lithium lanthanum telluride LiLaTe<sub>2</sub> (R-3m, rhombohedral)
functional: MACE-MPA-0+D3(BJ) (machine-learned potential)
remark: without LO-TO splitting
highest Γ-point phonon frequency: 215 cm^-1

indium niobium oxide In<sub>3</sub>NbO<sub>7</sub> (C222<sub>1</sub>, orthorhombic)
functional: MACE-MPA-0 (machine-learned potential)
remark: without LO-TO splitting
highest Γ-point phonon frequency: 907 cm^-1

strontium copper germanide SrCu<sub>4</sub>Ge<sub>3</sub> (P4/mmm, tetragonal)
functional: DFT-PBEsol
remark: without LO-TO splitting
highest Γ-point phonon frequency: 227 cm^-1

HfZrS<sub>2</sub>Te<sub>2</sub>, two-dimensional structure, uniaxial strain of +0.5% in the sheet plane, transverse to the shortest primitive vector
functional: DFT-r2SCAN
remark: doubtful: the k-mesh, or the interpolation on it, may be too coarse; without LO-TO splitting
highest Γ-point phonon frequency: 299 cm^-1

CoPdSn2 (P-3m1)
functional: PET-OMat-S (machine-learned potential)
remark: without LO-TO splitting
highest Γ-point phonon frequency: 218 cm^-1

C<sub>3</sub>H<sub>5</sub>NO<sub>2</sub> (P-1, triclinic)
functional: r²SCAN+D3(BJ)
remark: without LO-TO splitting
highest Γ-point phonon frequency: 3323 cm^-1

tetrataenite (NiFe)
functional: vdW-DF2
remark: without LO-TO splitting
highest Γ-point phonon frequency: 292 cm^-1

Ge7STe6 (R-3m)
functional: PET-OMAD-S (machine-learned potential)
remark: without LO-TO splitting
highest Γ-point phonon frequency: 196 cm^-1

MgTaPd2 (Cmmm)
functional: PET-MAD-S 1.6 (machine-learned potential)
remark: without LO-TO splitting
highest Γ-point phonon frequency: 291 cm^-1

magnesium gold fluoride MgAuF<sub>5</sub> (P-1, triclinic)
functional: PET-MAD-S 1.6 (machine-learned potential)
remark: without LO-TO splitting
highest Γ-point phonon frequency: 626 cm^-1

Cs<sub>4</sub>Au<sub>2</sub>PSb (Amm2, orthorhombic)
functional: DFT-PBEsol
remark: without LO-TO splitting
highest Γ-point phonon frequency: 307 cm^-1

yttrium gold telluride YAuTe<sub>2</sub> (P-3m1, trigonal)
functional: AM05
remark: without LO-TO splitting
highest Γ-point phonon frequency: 172 cm^-1

B2 PuSe
functional: DFT-PBEsol
remark: without LO-TO splitting
highest Γ-point phonon frequency: 122 cm^-1

intermetallic NbRu<sub>2</sub>Al<sub>6</sub> (Fmmm, orthorhombic)
functional: PET-OMat-S (machine-learned potential)
remark: without LO-TO splitting
highest Γ-point phonon frequency: 381 cm^-1

cobalt aluminum silicide Co<sub>4</sub>Al<sub>3</sub>Si (R3, rhombohedral)
functional: DFT-PBEsol
remark: without LO-TO splitting
highest Γ-point phonon frequency: 429 cm^-1

Ir9Pt (P-6m2)
functional: GFN1-xTB (tight binding)
remark: without LO-TO splitting
highest Γ-point phonon frequency: 118 cm^-1

tantalum vanadium nitride Ta<sub>3</sub>VN<sub>5</sub> (Cm, monoclinic)
functional: MACE-MPA-0 (machine-learned potential)
remark: without LO-TO splitting
highest Γ-point phonon frequency: 610 cm^-1

GaBPAs (R3m, rhombohedral)
functional: DFT (LDA)
remark: without LO-TO splitting
highest Γ-point phonon frequency: 724 cm^-1

hafnium tungsten silicide Hf<sub>6</sub>WSi (Pm-3, cubic)
functional: SevenNet-0 (machine-learned potential)
remark: without LO-TO splitting
highest Γ-point phonon frequency: 163 cm^-1

Li<sub>3</sub>ClI<sub>2</sub> (Imm2, orthorhombic)
functional: DFT-PBEsol
remark: without LO-TO splitting
highest Γ-point phonon frequency: 364 cm^-1

indium gallium phosphide In<sub>3</sub>GaP<sub>4</sub> (Amm2, orthorhombic), ε<sub>biax</sub> = +2.25% in the (001) plane
functional: PET-OMat-S (machine-learned potential)
remark: without LO-TO splitting
highest Γ-point phonon frequency: 315 cm^-1

intermetallic MgTaAg<sub>6</sub> (P4/mmm, tetragonal)
functional: DFT-r2SCAN
remark: without LO-TO splitting
highest Γ-point phonon frequency: 215 cm^-1

cesium cadmium telluride Cs<sub>2</sub>CdTe<sub>2</sub> (Ibam, orthorhombic)
functional: SevenNet-0+D3(BJ) (machine-learned potential)
remark: without LO-TO splitting
highest Γ-point phonon frequency: 126 cm^-1

Hg2Cd3Te5 (R3m)
functional: PET-MAD-S 1.6 (machine-learned potential)
remark: without LO-TO splitting
highest Γ-point phonon frequency: 155 cm^-1